Computed values

Calculations on the Pt-S pair (Pt_Si–S_Si) in Si (silicon) (charge -1, spin 1/2, about Cs symmetry, nucleus: S with 2 Si at 2.20 Å and 1 Pt at 2.40 Å, part of the defect, 2.4 Å from the atom with the most spin) with PBEsol on HSE06 geometries (remark: this charge is never the stable one; the isotropic part lacks core polarization) yield an isotropic ³³S hyperfine coupling a of -3.62 MHz and an axial ³³S hyperfine coupling b (A∥ = a + 2b) of -0.53 MHz.